| Compound | Space group | measured | Functional | Result |
|---|---|---|---|---|
| Au1 Ge4 K3 | Pmmn | - | DFT-HSE06 | calculated min. direct gap 1.29 eV |
| Ba2 O12 Tl2 W3 | P1 | - | DFT-PBEsol | average volume per atom 20.8 Å³/atom |
| YNiAl5Si | R3m | - | DFT-PBE | average volume per atom 19.0 Å³/atom |
| WB3P5 | P63mc | - | DFT-r2SCAN | calculated band gap volume deformation potential 0.56 eV; pressure derivative of the band gap -3.4 meV per GPa; calculated derivative of the smallest direct bandgap with respect to ln V -1.67 eV |
| lutetium oxychloride | P4/nmm | - | DFT-r2SCAN | average volume per atom 17.3 Å³/atom |
| Br6 Mg2 Tl1 | P-1 | - | r2SCAN+rVV10 | formation enthalpy -1.32 eV atom⁻¹ |
| Ba2 Cr1 O6 Ru1 | P-6m2 | - | DFT-r2SCAN | average volume per atom 13.4 Å³/atom |
| Cl4 Mn1 Ti1 | P2/m | - | r2SCAN+U+rVV10 | ρ_calc 2.96 g cm⁻³; decomposition energy ΔEd (compound minus competing phases) -1 meV per atom |
| Be1 Fe1 H6 Mg1 | I-4 | - | DFT-HSE06 | calculated electronic band gap 4.21 eV |
| dicobalt arsenide | P4/nmm | Co2As (phase not stated): formation enthalpy -13.5 kcal/mol (298 K) | DFT-r2SCAN | formation enthalpy -0.01 eV atom⁻¹ |
| Au1 F4 Fe1 | C2/m | - | r2SCAN with spin-orbit coupling, self-consistent | K (self-consistent r2SCAN+SOC) 0.22 MJ/m³; magnetocrystalline anisotropy energy (MAE) per magnetic atom from self-consistent r²SCAN calculations 0.151 meV |
| Br6 Pb1 Pt1 | P4_2/m | - | r2SCAN+rVV10 | average volume per atom 30.1 Å³/atom |
| MgCN2 | I-42d | - | DFT-r2SCAN | ρ_calc 1.94 g cm⁻³; cohesive energy (E_coh) 5.39 eV atom⁻¹ |
| W2NiB2 | Immm | - | DFT-r2SCAN | bulk modulus B0 347 GPa |
| magnesium tetraphosphide | P2_1/c | - | DFT-r2SCAN | total magnetic moment per atom 0.00 μ_B/atom |
| Ag1 Ba1 Bi1 | P-6m2 | - | DFT-r2SCAN | bulk modulus B0 38 GPa |